Simulation summary

BiAgAsCl in R3m, No. 160 by DFT-LDA → computed VBM–CBM gap 0.34 eV
Li4Ge4TaNb3O20 in Pm, No. 6 by GGA-PBE → formation energy per atom -2.28 eV/atom
wurtzite AlN in P63mc, neutral N vacancy, under -0.5% of biaxial strain in the (0001) plane, 36-atom cell, N-rich by MACE-MPA-0 (machine-learned potential) → defect formation enthalpy ΔH_f 5.35 eV
Al2Ga in C2/m, No. 12, (100) facet, 7.0 Å film by GGA-PBEsol (remark: doubtful) → DOS within ~0.2 eV of E_F 0.361 states/eV per atom